First-principles data

At the r²SCAN+rVV10 level, the reaction Mo(CO)6 → Mo(CO)5* + CO on β-Si3N4(0001) with 6.0 × 10¹⁴ cm⁻² OH and 6.0 × 10¹⁴ cm⁻² NH (cell footprint 1.50 nm²) (remark: not checked against measurements; the slab has a lower form) shows a reaction energy to the adsorbed products, relative to the separated reactants of 0.43 eV, a ΔE, separated reactants → separated products of 0.58 eV and a ΔE_des (gaseous product) of 0.15 eV.